Within r2SCAN, a (1 0 -1)-oriented surface of Li<sub>3</sub>PaS<sub>4</sub> (#13) is found to have a surface energy of 0.47 J/m2. A (3 0 1)-oriented surface of C<sub>2</sub>ONSF (#29) was studied in r2SCAN+D4, where its surface energy equals 0.13 J/m2. Within r2SCAN, a (1 2 1)-oriented surface of NdNiO<sub>3</sub> (#62) is found to have a surface energy of 1.37 J/m2. Within r2SCAN, the (111) surface of Cu3SbTe4 (I-42m) is found to have a surface energy of 0.30 J/m2. A (3 3 1)-oriented surface of YAl<sub>3</sub>N<sub>4</sub> (#215) was studied in r2SCAN (remark: may be polar), where its surface energy equals 1.93 J/m2. A (0 1 3)-oriented surface of LiSrAs (#62) was studied in r2SCAN, where its surface energy equals 0.76 J/m2. Within r2SCAN+rVV10, the (100) surface of NaAu4F5 (I4/m) (remark: perhaps lowered by a distortion) is found to have a surface energy of 0.32 J/m2. Within r2SCAN, a (1 1 0)-oriented surface of half-Heusler LiMgAs is found to have a surface energy of 0.75 J/m2. Within r2SCAN, a (1 1 0)-oriented surface of CrNiP (#62) is found to have a surface energy of 1.75 J/m2. Within r2SCAN, a (1 1 0)-oriented surface of Cu<sub>3</sub>NbO<sub>4</sub> (#121) (remark: perhaps lowered by a distortion) is found to have a surface energy of 0.52 J/m2. Within r2SCAN, a (0 0 1)-oriented surface of Mn<sub>2</sub>Al<sub>3</sub>Si<sub>2</sub> (#8) is found to have a surface energy of 1.43 J/m2. Within r2SCAN, a (1 1 0)-oriented surface of BaIn<sub>6</sub> (#125) is found to have a surface energy of 0.54 J/m2. A (1 1 0)-oriented surface of chalcopyrite zinc tin phosphide (#122) was studied in r2SCAN, where its surface energy equals 0.83 J/m2. A (21-30)-oriented surface of hexagonal perovskite cesium magnesium chloride was studied in r2SCAN, where its surface energy equals 0.18 J/m2. Within r2SCAN, a (1 3 0)-oriented surface of Y<sub>3</sub>CdN (#74) is found to have a surface energy of 1.41 J/m2. A (0 0 1)-oriented surface of Zr<sub>5</sub>Bi (#65) was studied in r2SCAN, where its surface energy equals 1.42 J/m2. A (0 0 1)-oriented surface of silver thiophosphate (#121) was studied in r2SCAN, where its surface energy equals 0.27 J/m2. The (101) surface of As2TeS2 (C2/m) was studied in r2SCAN+rVV10, where its surface energy equals 0.22 J/m2. Within r2SCAN, a (0 0 1)-oriented surface of MnIr<sub>5</sub> (#10) is found to have a surface energy of 2.13 J/m2. Within r2SCAN, the (010) surface of Ba2SrO3 (Immm) is found to have a surface energy of 0.46 J/m2. The (100) surface of TiP2S6 (Fdd2) was studied in r2SCAN+rVV10, where its surface energy equals 0.27 J/m2. A (2 1 0)-oriented surface of HfZn (#221) was studied in r2SCAN, where its surface energy equals 2.12 J/m2. Within r2SCAN, a (0 1 0)-oriented surface of Ga<sub>2</sub>AlN<sub>3</sub> (#36) is found to have a surface energy of 2.04 J/m2. A (2 1 0)-oriented surface of K<sub>2</sub>GeSe<sub>3</sub> (#2) was studied in r2SCAN, where its surface energy equals 0.17 J/m2.